DFT results

Calculations on the reaction O-SiMe3* + Ta(NMe2)5 → O-Ta(NMe2)4* + SiMe3(NMe2) (inhibitor's displacement; following O-H* + SiMe3(NMe2) → O-SiMe3* + HNMe2; the grafted Si is bonded to one O of the surface) on low-cristobalite SiO2(101) with 4.9 single silanol groups per square nanometre (1.63 nm² simulation cell) with r²SCAN+rVV10 yield a ZPE correction to the adsorption energy of the unreacted adsorbed state of 0.00 eV and a zero-point energy correction to the reaction energy from the separated reactants to the separated products of -0.01 eV.
With r²SCAN molecular dynamics, we obtain for one impact of a neutral 25 eV Ar atom on fluorinated monoclinic HfO2(-111) at a coverage of 18.3 F nm⁻² (incident 55° off normal, on a line 1.85 Å from F 1.2 Å above the top and 0.91 Å from F 0.9 Å above the top, slab at 0 K, depth measured down from the highest host atom, negative above it) (remark: one trajectory, not a mean) a shortest projectile–atom distance in the 1.2 fs snapshot of 3.28 Å, a shortest projectile–atom distance in the 7.1 fs snapshot of 2.97 Å, a shortest projectile–atom distance in the 13 fs snapshot of 2.78 Å, a shortest projectile–atom distance in the 18.9 fs snapshot of 2.74 Å, a shortest projectile–atom distance in the 24.8 fs snapshot of 2.55 Å and a shortest projectile–atom distance in the 30.8 fs snapshot of 2.19 Å.
Calculations on an N vacancy with added 2 H near the interface of Si3N4 on Si(001) (0.3 Å into the amorphous Si3N4 from interface 1) with DFT-r2SCAN (remark: one site in one model; the same calculation in HSE06 missed its lab check) yield a (+1/-1) charge transition level above the Si VBM of 0.69 eV.
With DFT-r2SCAN, we obtain for the Al PKA in aluminum fluoride (α-AlF3, 6 F neighbours, 176-atom supercell at 0 K, PKA direction [1 -0.81 -0.19 0.09], 38° from the closest bond direction, impact parameter 1.0 Å with the F atom 3.4 Å ahead, single trajectory at E_PKA = 42.8 eV) (remark: not checked against measurements) a stored energy E_stored of the displacement damage after structural relaxation of 5.42 eV.